Calculated properties

formula, method, remark, result
tetragonal MnIr(110)/cubic C(110) junction, r²SCAN+rVV10, this method failed a lab check: work of separation, work of separation 5.14 J/m²
cubic NaF(100)/hexagonal MoTe2(0001) junction, r²SCAN+rVV10, -, work of separation 0.260 J/m²; shortest distance across 3.31 Å; interface dipole -0.00431 eV
Pm-3m SrTiO3(100) on I4/mcm Ba3TiS5(001), r²SCAN+rVV10, -, work of separation 1.12 J/m²; shortest distance across 2.21 Å; interface dipole 0.706 eV
cubic KMnF3(100)/cubic RbMnF3(100) junction, r²SCAN+rVV10, -, work of separation 1.16 J/m²; shortest distance across 2.05 Å; interface dipole -0.502 eV
rock-salt LiF(100)/cubic Si(100) junction, r²SCAN+rVV10, -, work of separation 0.263 J/m²; shortest distance across 2.85 Å; interface dipole -1.06 eV
InSe(0001) [P6_3/mmc]/orthorhombic SrGd2O4(001) junction, r²SCAN+rVV10, -, work of separation 0.383 J/m²; shortest distance across 2.99 Å; interface dipole 0.179 eV
cubic NaCl(100)/tetragonal BaSrTi2O6(110) [perovskite (100)] junction, r²SCAN+rVV10, -, work of separation 1.11 J/m²; shortest distance across 2.51 Å; interface dipole 0.0572 eV
C15 YRh2(100)/cubic MgS(100) junction, r²SCAN+rVV10, this method failed a lab check: work of separation, work of separation 1.42 J/m²